formula; method; remark; activation energy from the adsorbed reactant [eV]
the reaction NH2* → NH* + H* on Si-terminated C49-TiSi2(021) (axes a < c < b); optB88-vdW//rev-vdW-DF2; the same calculation in rev-vdW-DF2 missed its lab check; 1.18
dissociation of adsorbed CH2NH2 into adsorbed CH2 and NH2 on the Si-terminated Mo3Si(110) surface; optB88-vdW//rev-vdW-DF2; the same calculation in rev-vdW-DF2 missed its lab check; 1.19